DFT results

orthorhombic ordered GaP0.75Sb0.25 [Amm2], Bi_Sb center, 1/4 substitution by DFT (r2SCAN) → lattice parameter a 3.979 Å, b 7.985 Å, c-axis lattice parameter 11.29 Å, average of the 4 shortest interatomic distances from the doping site 2.606 Å, relative change in mean atomic volume 0.675 %
orthorhombic Au4 Cu1 Ga2 [Pbam] by DFT-PBEsol → mean atomic volume 16 A^3/atom